Simulation summary

Hf4Pd (space group I4/mmm, tetragonal) by r2SCAN → density of states within about 0.2 eV of the Fermi level 0.896 states/eV per atom
MnCr2TaO8, (010) slab, around 10 Å in thickness, indices relative to the ordered structure's axes by PBEsol (remark: not the ground state) → density of states within about 0.2 eV of the Fermi level 0.413 states/eV per atom, spin polarisation near the Fermi level 75.95 %, largest spin moment on one atom 2.708 μB
La4Sc (space group I4/mmm) by MVS → density of states within about 0.2 eV of the Fermi level 1.319 states/eV per atom
Pt2AgB (space group P21/m, monoclinic), (100) face, thickness t = 11.2 Å by HSE06 → density of states within about 0.2 eV of the Fermi level 0.243 states/eV per atom
TiIrO4 (space group I41md, tetragonal), (110) face, thickness t = 6.9 Å by r2SCAN+rVV10 → density of states within about 0.2 eV of the Fermi level 0.576 states/eV per atom
Rh2NiAl4 (space group R-3m, rhombohedral) by HISS → density of states within about 0.2 eV of the Fermi level 0.213 states/eV per atom
MnFe4 (space group Fmmm, orthorhombic), (001) face, thickness t = 9.9 Å by LDA → density of states within about 0.2 eV of the Fermi level 1.180 states/eV per atom, spin polarisation near the Fermi level 17.28 %, largest spin moment on one atom 2.400 μB
AgCu5Zn4 (space group P4/mmm, tetragonal), (110) face, thickness t = 4.2 Å by GAM (remark: doubtful: the cells may differ in a second way, such as a distortion that only some of them made, so their differences needn't come from the stated change) → density of states within about 0.2 eV of the Fermi level 0.454 states/eV per atom
CaPdBi, (100) slab, around 11 Å in thickness, indices relative to the ordered structure's axes by HSE06 → density of states within about 0.2 eV of the Fermi level 0.350 states/eV per atom
YTaGe (space group P4/nmm), (100) surface, 6.0 Å film by r2SCAN+SOC → density of states within about 0.2 eV of the Fermi level 1.115 states/eV per atom
BaCu2GaS4 (space group I-42m, tetragonal), (100) face, thickness t = 15.8 Å by r2SCAN (remark: doubtful: the cell's symmetry or starting geometry may have kept it from a lower structure) → density of states within about 0.2 eV of the Fermi level 0.607 states/eV per atom
MgTi2Pt2 (space group P4/mbm, tetragonal), (100) face, thickness t = 11.3 Å by HSE06 → density of states within about 0.2 eV of the Fermi level 0.449 states/eV per atom
ScPd2Ga (space group P63/mmc), (10-10) surface, 3.7 Å film by HSE06 → density of states within about 0.2 eV of the Fermi level 0.519 states/eV per atom
WCr2, (001) slab, thickness ≈ 13 Å, Mo substituted for the outermost Cr by WC → density of states within about 0.2 eV of the Fermi level 0.763 states/eV per atom
LiO3 (lithium ozonide) (space group Imm2, orthorhombic) by LDA → density of states within about 0.2 eV of the Fermi level 0.189 states/eV per atom, mean Fermi velocity 3.536 10⁵ m/s
Ca2Zn3Ge (space group Pmc21, orthorhombic), (010) face, thickness t = 7.7 Å by LDA (remark: doubtful) → density of states within about 0.2 eV of the Fermi level 0.543 states/eV per atom
YSc4Hf (space group Amm2, orthorhombic), (110) face, thickness t = 8.3 Å by r2SCAN → density of states within about 0.2 eV of the Fermi level 1.692 states/eV per atom
CaZn2Bi2 (space group P-3m1, trigonal) by LDA → density of states within about 0.2 eV of the Fermi level 0.079 states/eV per atom
Au2Sb (space group P63/mmc, hexagonal), (11-20) face, thickness t = 6.2 Å by rev-vdW-DF2 → density of states within about 0.2 eV of the Fermi level 0.573 states/eV per atom
2H-niobium ditelluride, isolated sheet, 1 monolayer by rVV10 → density of states within about 0.2 eV of the Fermi level 1.089 states/eV per atom
MgRh5Zn4 (space group P4/mmm), (110) surface, 6.4 Å film by HSE06 → density of states within about 0.2 eV of the Fermi level 0.536 states/eV per atom
Ti2TaSi6 (space group C222), (001) surface, 6.5 Å film by optB86b-vdW → density of states within about 0.2 eV of the Fermi level 0.978 states/eV per atom
MnCu4S5 (space group I-4, tetragonal), (100) face, thickness t = 4.0 Å by HSE06 → density of states within about 0.2 eV of the Fermi level 0.251 states/eV per atom, spin polarisation near the Fermi level -24.01 %, largest spin moment on one atom 2.802 μB
HfZr2Ga2 (space group P4/mbm, tetragonal), (100) face, thickness t = 10.8 Å by r2SCAN+rVV10 → density of states within about 0.2 eV of the Fermi level 1.158 states/eV per atom
BaMg2PtAu (space group I4mm), (100) surface, 8.7 Å film by vdW-DF3-opt1 → density of states within about 0.2 eV of the Fermi level 0.430 states/eV per atom
Sr3Cu2In4 (space group C2/m, monoclinic), (110) face, thickness t = 4.3 Å by PBEsol → density of states within about 0.2 eV of the Fermi level 0.485 states/eV per atom
W4Mo4Cr (space group Fmmm, orthorhombic), (010) face, thickness t = 14.0 Å by PBEsol → density of states within about 0.2 eV of the Fermi level 0.706 states/eV per atom
Ta2W, (110) slab, t_film ≈ 9 Å, surface ∥ parent {611}_cubic, outermost W → Mn by WC → density of states within about 0.2 eV of the Fermi level 1.036 states/eV per atom, spin polarisation near the Fermi level -1.24 %, largest spin moment on one atom 2.741 μB
Ni2CuAl5 (space group R3m, rhombohedral), (11-20) face, thickness t = 6.9 Å by r2SCAN → density of states within about 0.2 eV of the Fermi level 0.532 states/eV per atom
ScHfRuCo (space group F-43m, cubic), (110) face, thickness t = 6.7 Å by r2SCAN (remark: doubtful) → density of states within about 0.2 eV of the Fermi level 0.881 states/eV per atom
TiTa2Ge6, (001) slab, film thickness ca. 14 Å, {0001} surface in the underlying hexagonal setting, Zr substitution at the outermost Ta positions by HSE06 → density of states within about 0.2 eV of the Fermi level 0.372 states/eV per atom
Ta2WB2, (100) slab, thickness t ≈ 12 Å (ordered-cell indices), Ti substitution at the outermost Ta sites by HSE06 → density of states within about 0.2 eV of the Fermi level 0.356 states/eV per atom